Calculations on Mg₄Co₃PtSb₄ (P4̄3m, no. 215) with DFT (LDA) (remark: doubtful: it includes the strain energy of another functional's geometry) yield an energy of mixing from MgCoSb and MgPtSb in the F-43m structure of 0.421 meV/atom.